First-principles data

| Crystal | System | Theory | Remark | avg. bond length (stretching bonds) [angstrom] |
|---|---|---|---|---|
| OH-terminated α-cristobalite SiO2(101) with 4.9 single Si-OH groups per nm² | band of the Zr-O stretch of O bonded to Hf and Zr (mixed with the Hf-O stretch of O bonded to Hf and Zr; one mode per cell) at the reacting site after the step Hf-O-H* + ZrCl4 → Hf-O-ZrCl3* + HCl (earlier: HfCl4 binds at O-H and loses Cl as HCl, then H2O replaces the grafted group's Cl with OH, releasing HCl (three times)), in-plane cell area of 1.6 nm² | rev-vdW-DF2 | the product may have lower forms | 1.957 |